DFT results

crystal; space group; case; theory; remark; result
added Ru atom in a-AlN; -; charge +3, mean over cells' lowest sites; r²SCAN; "this method missed its lab check; a learned potential made the glass; charge or spin leaves the guest in some cells"; separation of the ruthenium atom from its closest neighbor 1.90 Å
Ir (iridium); Fm-3m; Ru solute substituting for Ir at the edge dislocation with Burgers vector 1/2⟨110⟩, Burgers vector 1/2⟨110⟩, line along ⟨112⟩, glide plane (111), one defect per 9.4 Å of line; GGA-PBEsol; -; "nearest-neighbor distance of Ru at the dislocation core 2.59 Å; Löwdin charge on Ru at the dislocation core 0.11 e; distance from the dislocation core center to the most stable site 4.9 Å; Voronoi excess volume of its most favourable core site before segregation -3.4 %"
Si (elemental silicon); Fd-3m; Ru on an interstitial site at the 90° Lomer dislocation, Burgers vector 1/2⟨110⟩, line along ⟨110⟩, glide plane (001), core structure: 5/7 ring, one defect per 15.4 Å of line; r²SCAN; the crystal between the cell's cores is strongly sheared; "nearest-neighbor distance of Ru at the dislocation core, charge state 0 2.28 Å; Löwdin Q(Ru), core site, charge state 0 0.13 e; core-centre distance of the minimum-energy site, charge 0 4.3 Å; excess Voronoi cell volume in the defect-free core at its preferred segregation site (charge state 0) -3.1 %"
added Ru atom in a-Zn2SiO4; -; charge +3, mean over cells' lowest sites; r²SCAN; "this method missed its lab check; a learned potential made the glass"; separation of the ruthenium atom from its closest neighbor 1.94 Å
Co (cobalt metal); P63/mmc; substitutional Ru on the Co site at a prismatic ⟨a⟩ edge dislocation, Burgers vector 1/3⟨11-20⟩, line along [0001], glide plane (1-100), one defect per 8.2 Å of line; RPBE; -; "nearest-neighbor distance of Ru at the dislocation core 2.5 Å; Löwdin charge on Ru at the dislocation core -0.20 e; local magnetic moment of Ru at the dislocation core (Hirshfeld partitioning) 1.05 μB; distance from the dislocation core center to the most stable site 1.4 Å; Voronoi excess volume of its most favourable core site before segregation 18.3 %"
an extra Ru atom in phosphosilicate glass with one P to eight Si; -; charge +1, mean over cells' lowest sites; r²SCAN; "this method missed its lab check; the glass is a bond-switching model"; separation of the ruthenium atom from its closest neighbor 2.16 Å
Al (aluminium); Fm-3m; Ru solute substituting for Al at the edge dislocation with Burgers vector 1/2⟨110⟩, Burgers vector 1/2⟨110⟩, line along ⟨112⟩, glide plane (111), one defect per 9.8 Å of line; GGA-PBEsol; -; "nearest-neighbor distance of Ru at the dislocation core 2.6 Å; Löwdin charge on Ru at the dislocation core 0.17 e; distance from the dislocation core center to the most stable site 4.7 Å; Voronoi excess volume of its most favourable core site before segregation -1.9 %"
added Ru atom in a-Ta3N5; -; charge +4, mean over cells' lowest sites; r²SCAN; "this method missed its lab check; a learned potential made the glass"; separation of the ruthenium atom from its closest neighbor 1.90 Å
added Ru atom in a-HfO2; -; charge +3, mean over cells' lowest sites; r²SCAN; "this method missed its lab check; a learned potential made the glass"; separation of the ruthenium atom from its closest neighbor 1.98 Å